{"compound": "Cu2HgAl2S5", "space_group": "Cm", "system": "Cm order with 53% unlike pairs", "method": "revPBE0", "remark": "doubtful: it includes the strain energy of another functional's geometry", "energy relative to the Cm order with 68% unlike pairs [meV/atom]": 66.19}